Calculated properties

gas-phase reaction HfCl4 + C6H5OH → Hf(OC6H5)Cl3 + HCl, second reactant: a molecular model of a phenolic hydroxyl; surface modeled: an oxidised carbon mask, or a resist
functional: ωB97M-V//ωB97X-D3(BJ)
remark: not checked against measurements
reaction enthalpy ΔHr (298 K): 0.8 kJ/mol
Gibbs free energy of reaction at 100 °C and 1 bar: 0.3 kJ/mol
Gibbs free energy of reaction at 200 °C and 1 bar: 1.1 kJ/mol
Gibbs free energy of reaction at 300 °C and 1 bar: 1.9 kJ/mol
Gibbs free energy of reaction at 400 °C and 1 bar: 2.8 kJ/mol

gas-phase reaction AlH2(EtCp) → AlH + EtCpH, EtCpH: 1-ethylcyclopentadiene
functional: CCSD(T)//PBE0-D3(BJ)
remark: not checked against measurements
heat of reaction, ΔH, at 298 K: 192.5 kJ/mol